Simulation summary

At the DD-RSH-CAM level, a Cr_i center in AlAs8Ga7 in No. 216 (chemically ordered alloy) shows a Cr–Ga nearest-neighbour bond length for charge +2 of 2.67 Å and a Cr–As nearest-neighbour bond length for charge +1 of 2.55 Å.